Compound; Case; Theory; Remark; Result
m-phase ZrO2 (P21/c) with a cerium content of 9.38% of all cations; fully relaxed, single Zr29Ce3O64 SQS; DFT (r2SCAN); not checked against measurements; energy difference from the polar Pca2_1 phase, E − E(Pca2_1) -30.5 meV per formula unit
isolated Pt adatom on the clean (001) surface of tetragonal β-Mo2N-type W2N; -; r2SCAN+rVV10; "this method missed its lab check on metal adatoms; the slab's magnetism may be an artefact; the surface is metastable, as it has a lower form"; atomic adsorption energy with respect to the isolated atom (negative means binding) -6.588 eV
glassy InGaZnO4; "Zn atom (with a share of the trapped electrons; neighbours O at 2.02, 2.05, 2.11 and 2.43 Å; nearest metal In at 2.69 Å; 2.67 Å from the defect) at interstitial H (charge -1; as a hydroxyl; nearest metals Ga at 2.3 Å, Ga at 2.4 Å, Ga at 2.7 Å, Zn at 2.7 Å and Zn at 2.7 Å)"; HSE06 on r2SCAN geometries; "such values missed their lab check; a learned potential made the glass; the structure isn't a minimum in HSE06; it may ionize in a larger cell; metals trap two of the electrons, and in HSE06 such forms are almost never as stable as charge +1; includes a lasting rearrangement of the glass"; "zinc-67 quadrupolar coupling C_Q 19.6 MHz; quadrupolar asymmetry parameter ηQ 0.41"
interstitial B solute at the [1-10] Σ11 (113) symmetric tilt grain boundary in C1 CoSi2; A = 0.94 nm² per solute; RPBE; "not checked against measurements; the fracture surfaces are metastable"; ΔW_sep per solute atom (Rice-Wang), solute at the most stable site of either fracture surface, negative for embrittlement -0.40 eV
wurtzite-type Al0.75Sc0.25N with boron substituted on 12.5% of the cation sites; fully relaxed, single Al30Sc12B6N48 SQS; DFT-PBEsol; the same calculation in r2SCAN+rVV10 missed its lab check; "basal-plane high-frequency permittivity ε∞,11, 3 ∥ c 5.49; high-frequency dielectric constant parallel to the c axis 5.72"
amorphous HfO2 with 6.7 OH per nm²; "reaction O-H* + HfCp(OMe)3 → O-Hf(OMe)3* + CpH (HfCp(OMe)3 = (cyclopentadienyl)trimethoxohafnium) at a full inhibitor layer of bis(dimethylamino)dimethylsilane (bound by SiMe2(NMe2)2 + H* → SiC4H12N* + C2H7N; 1.7 per nm²), less one molecule per cell,, 1.19 nm² cell, gas at 10 Pa"; transition-state theory on rev-vdW-DF2//r2SCAN+rVV10; "not checked against measurements; a higher saddle may lie on the way; one patch of a glass that a learned potential made; with estimated vibrations"; "log10 of the net rate per site in s⁻¹ at 150 °C, for this reaction in the absence of competing ones -1.9; log10 of the net rate per site in s⁻¹ at 250 °C, for this reaction in the absence of competing ones -2.9; log10 of the net rate per site in s⁻¹ at 350 °C, for this reaction in the absence of competing ones -3.6"
gas-phase reaction SbH2(OSiMe3) → SbH + SiMe3(OH); -; transition-state theory on r2SCAN-D4//PBE0-D3(BJ); "not checked against measurements; the products need a change of spin"; "common logarithm of the unimolecular rate coefficient in the high-pressure limit (s⁻¹), 200 °C -8.3; common logarithm of the unimolecular rate coefficient in the high-pressure limit (s⁻¹), 300 °C -4.5; common logarithm of the unimolecular rate coefficient in the high-pressure limit (s⁻¹), 400 °C -1.8"
S substituting for Ru at the metastable form of the coincidence interface of RuAl(110) with O-terminated α-quartz SiO2(0001); interfacial solute density of one atom per 1.26 nm², 10:6 surface cells in coincidence at 0°, SiO2 side strained by 1.1% and -1%; DFT (r2SCAN); "this method missed its lab check; an idealized interface, with no sites tried inside the SiO2; the partner has distorted; the clean interface may be only metastable; a lower, rearranged form isn't counted; the host has moments that may be an artifact; the interface was relaxed in a higher electronic state; the conductor would break within itself first; the fracture surfaces are metastable; the bare oxygen-rich face may have a lower form"; "solute-induced change in the work of separation per solute atom in the Rice-Wang model, solute on the RuAl side after fracture (negative = embrittling) 0.02 eV; change in ideal work of separation per unit area on solute segregation, solute remaining on the RuAl surface 0.00 J/m2"
reaction SiH2I2* → SiHI2* + H* on Si-terminated ZrSi2(021) (axes c < a < b); -; rev-vdW-DF2; "this method missed its lab check; no saddle, as the path falls straight to the products; further bonds break past the saddle"; "top of the proposed energy profile, referenced to the adsorbed reactant 0.07 eV; apparent activation energy along the proposed path, relative to the reactant in the gas phase -0.63 eV"
gaseous RuH(PF3)3; name: hydridotris(trifluorophosphine)ruthenium; B2GP-PLYP-D3(BJ)//ωB97X-D3(BJ); not checked against measurements; "vertical ionisation energy (VIE) 8.31 eV; adiabatic ionization potential 7.27 eV; vertical EA 2.41 eV; adiabatic EA 3.20 eV; VDE (anion) 4.10 eV"
Al at the coincidence interface of Rh(111) with β-Si3N4(0001); one solute atom per 1.56 nm², matched at 25:3 surface cells, rotated by 30°, Si3N4 strained by 2% and 2%; DFT (r2SCAN); "not checked against measurements; an idealized interface, with no sites tried inside the Si3N4; the host has moments that may be an artifact; includes a transfer of charge that parted faces wouldn't have"; free-surface segregation energy of a solute from a substitutional site in bulk Rh to the Si3N4 fracture surface (negative if bound) 2.05 eV
Sc-doped rocksalt GaN with 29.2% of the cation sites substituted; fully relaxed, single Ga34Sc14N48 SQS; DFT (LDA); the same calculation in HSE06 missed its lab check; theoretical band gap Eg (counting any defect levels) 1.9 eV
fluorinated rutile SnO2(110), with 9.3 F per nm²; reaction Sn(CH3)3* + F* + CH4(g) → Sn(CH3)4* + HF(g) at a top Sn atom (originally bonded to 5 O and 1 F), 1.29 nm² cell; RPBE//r2SCAN+rVV10; "not checked against measurements; a state may be metastable; sensitive to the slab's thickness; the last uptake includes an O atom's return to its site"; energy of reaction for ligand uptake 2.28 eV
clean InP(110) surface; C atom (bonded to 3 H and C) of intact adsorbed EtOH, 0.68 nm⁻² coverage; HSE06 ΔSCF on r2SCAN+rVV10 geometries; not checked against measurements; core-level C 1s binding-energy shift (relative to C bonded to 3 H and C in gaseous EtOH) -0.51 eV
gaseous CF3CO; name: trifluoroacetyl radical; ωB97M-V//ωB97X-D3(BJ); -; "C 2p contribution to the orbital occupied by the extra electron at the optimized anion geometry 35 %; O 2p contribution to the orbital occupied by the extra electron at the optimized anion geometry 33 %; C 2s contribution to the orbital occupied by the extra electron at the optimized anion geometry 20 %; F 2p contribution to the orbital occupied by the extra electron at the optimized anion geometry 4 %; contribution from outside the free atoms' occupied shells to the extra electron's orbital in the optimised anion 8 %; rms radius of the anion orbital holding the extra electron after geometry relaxation 1.5 angstrom"
β-silicon carbide; Fe replacing C, neutral, Fe relaxed off-center, resembling a vacancy-interstitial pair; PBEsol (partly with r2SCAN force constants) + T-matrix and Boltzmann transport; "the same calculation in r2SCAN missed its lab check; may not be converged in the phonon mesh; rough, as it's largely extrapolated to long waves; from a small supercell, whose images affect the defect strongly; rough, as a distortion around the defect is nearly unstable"; κL at room temperature with 1 × 10²¹ defects/cm³ 43.0 W/m-K
amorphous Si3N4 with 4.3 NH2 and 4.3 NH per 100 Å² of surface; "reaction N-H* + WF6 → N-WF5* + HF at a full inhibitor layer of acetylacetone (enol) (bound by Hacac + NH2* → C5H7O2* + NH3; 3.4 per nm²), less one molecule per cell,, supercell area 1.16 nm², p_gas = 10 Pa"; transition-state theory on optB88-vdW//r2SCAN+rVV10; "not checked against measurements; from a constrained structure, not a true saddle; its edge-sharing tetrahedra may be unusually reactive; one patch of a glass that a learned potential made; the slab has a lower form; with estimated vibrations"; "log10 of the net rate per site in s⁻¹ at 250 °C, for this reaction in the absence of competing ones -9.1; log10 of the net rate per site in s⁻¹ at 400 °C, for this reaction in the absence of competing ones -6.8; log10 of the net rate per site in s⁻¹ at 550 °C, for this reaction in the absence of competing ones -5.4"
Al-doped antipolar o-Hf0.5Zr0.5O2 (Pbca), Al on 6.25% of cation sites, 1.56% compensating and 1.56% uncompensated V_O as fractions of O sites; fully relaxed, single Hf15Zr15Al2O62 SQS; r2SCAN+rVV10; -; "mean Al charge state from Bader partitioning, positive for electron loss 2.59 e; mean Hf charge state from Bader partitioning, positive for electron loss 2.73 e; mean Zr charge state from Bader partitioning, positive for electron loss 2.60 e; mean O charge state from Bader partitioning, positive for electron loss -1.37 e"
the Σ73 (1 1 12)[1-10] symmetric tilt grain boundary in bcc Mo; -; LAK + Landauer transport; "the same calculation in r2SCAN missed its lab check; may depend on the cell's size"; "AR 0.529 fΩ m²; mean probability of electron backscattering at the interface 38.7 %; ballistic Landauer conductance per unit area 0.7317 ×10¹⁵ S/m²"
gaseous GeH2Me; name: dihydrido(methyl)germanium; ωB97M-V//ωB97X-D3(BJ); not checked against measurements; "vertical ionisation energy (VIE) 8.09 eV; adiabatic ionization potential 7.24 eV; vertical EA 0.75 eV; adiabatic EA 1.41 eV; VDE (anion) 1.91 eV"
wurtzite-type Al0.67Sc0.33N with lanthanum substituted on 2.08% of the cation sites; no applied stress, one SQS realization with cell contents Al31Sc16LaN48, uniformly poled (one domain); DFT-PBEsol; the same calculation in r2SCAN+rVV10 missed its lab check; "piezoelectric modulus d33 28.7 pm/V; piezoelectric modulus d31 -10.5 pm/V; piezoelectric modulus d15 -3.4 pm/V; effective d33,f of a film clamped by its substrate, along c 14.23 pm/V"
gas-phase dissociation RuCp(CO) → RuCp + CO; -; CCSD(T)//ωB97X-D3(BJ); "not checked against measurements; some of this molecule's thresholds have a large triples correction"; dissociation energy at 0 K 2.34 eV
the reaction C2H2* → CHC* + H* on Al/Ni-terminated NiAl(110) precovered with 12.8 Al per nm²; 0.94 nm² cell; harmonic transition-state theory on RPBE//rev-vdW-DF2; "an adsorbed state may be short-lived; the barrier may be too high, as the path starts above the reactants' lowest state"; log10 of the reverse reaction rate per site in s⁻¹ at unit coverages and 300 °C 8.2
reaction Ru(cymene)(tmm)* → Ru(cymene)* + tmm* on Ru(0001); cymene: p-cymene, tmm: trimethylenemethane; r2SCAN+rVV10//rev-vdW-DF2; this method puts whole depositions too far uphill; reaction energy for separately adsorbed reactants and products -3.10 eV